SmAl4C3N (C2/m, No. 12) was studied in revTPSS, where its volume equals 12.3 Å³/atom.

The (023) surface of Hf3N4 (Cmcm) was studied in r2SCAN meta-GGA, where its surface energy equals 1.70 J/m2.

Ag_i in Cd9Te7Se2 (P-4m2, No. 115) was studied in r2SCAN+rVV10 (remark: may include the filling of a band), where its binding energy of one added Ag atom equals 0.00 eV.

Within r2SCAN meta-GGA, a (010)-oriented InSn2I5 surface (Cmcm, No. 63) is found to have a surface energy of 0.08 J/m2.

ThTc (Cmcm, No. 63) was studied in r2SCAN meta-GGA (remark: the magnetic order is undecided), where its net magnetic moment equals 0.14 μB/atom.

CsPb30Se30Br (R-3) was studied in HSEsol, where its density equals 8.19 g/cm³ and its energy above competing phases equals 29 meV/atom.

Within r2SCAN+rVV10, NaCa2YTe4 (P2/m, No. 10) is found to have a formation energy of -1.72 eV/atom.

Si2S3 (P-31m, No. 162) was studied in r2SCAN+rVV10, where its shear modulus equals 13 GPa and its Young's modulus equals 33 GPa.